Calculated properties

NbMo5 (P4/mmm) by DFT-PBEsol → elastic constant C33 468.4 GPa, elastic constant C44 98.68 GPa, Drude plasma energy (mean over directions) 7.802 eV, Drude plasma energy (in the basal plane) 7.934 eV, Drude plasma energy (along c) 7.533 eV, resistivity times mean free path, ρλ (mean over directions) 7.024 10⁻¹⁶ Ω m²
Ti4GaO2S (P-6m2) by DFT-r2SCAN → density of states within about 0.2 eV of the Fermi level 0.661 states/eV per atom
Ga5Sb3Se3 (Pmm2) by r2SCAN-L → hole mass (harmonic mean over directions) 0.220 m_e
Li2YO6I (R-3), at 8 gigapascals by DFT-HSE06 → computed band gap 5.16 eV
Sc4CB (P2/m), fixed Sc4CN cell by DFT (LDA) → computed band gap 0.00 eV
zinc-blende beryllium monosulfide (F-43m), +1% uniaxial deformation along [110] by DFT-r2SCAN (remark: without LO-TO splitting) → top optical phonon 556 cm⁻¹
Li2PbGeSe3S (Cm) by M06-SX (remark: doubtful: it includes the strain energy of another functional's geometry) → energy of mixing from Li2PbGeSe4 and Li2PbGeS4 in the I-42m structure 3.528 meV/atom
Y3Au2Si (P4/mmm) by DFT-PBEsol → resistivity times mean free path, ρλ (along c) 20.65 10⁻¹⁶ Ω m²
LaY5Al4 (P4/mmm) by PET-OMat-S (machine-learned potential) → volume 25.8 Å³ per atom
Rb3TeH (Pm-3m) by DFT-HSE06 → computed smallest direct gap 3.457 eV
V2Fe (P-3m1) by DFT-HSE06 → energy of formation 0.16 eV per atom
LiScPtSn (F-43m), +1% (001) biaxial strain by DFT-PBEsol → computed smallest direct gap 1.417 eV
MgHgSn2AsP3 (P1) by SCAN (remark: doubtful: it includes the strain energy of another functional's geometry) → energy of mixing from MgHgSn2As4 and MgHgSn2P4 in the I-4 structure 2.112 meV/atom
CaCoRuGe2 (I-4m2) by optB86b-vdW → energy of formation -0.49 eV per atom
stannous iodide (P3m1), sheared by +2.25% between the [0001] and [1-100] axes by rVV10 → computed band gap 1.55 eV [observed: unstrained SnI2 (C2/m): band gap 2.4 eV]
CsRb2Ir3S6 (Cm), -1% (001) biaxial strain by DFT-HSE06 → lowest optical phonon at the zone centre (negative if imaginary) 68.50 cm⁻¹